Computed values

Calculations on a two-dimensional crystal of WSSe (in-plane strain: +1.6%, biaxial) with r2SCAN (remark: doubtful) yield an electron affinity χ of 4.49 eV.
Calculations on a two-dimensional crystal of lead monoxide with PW91 yield an electron affinity χ of 2.06 eV.